* Zr at the Σ7 (321)/[-111] symmetric tilt GB in bcc Mo, Mo substitutional site, 2.0 Å off the boundary plane, 1 solute/0.93 nm²: DFT (r2SCAN) (remark: this method missed its lab check) solute segregation energy, referenced to a substitutional site in bulk Mo (negative values favour segregation) 0.04 eV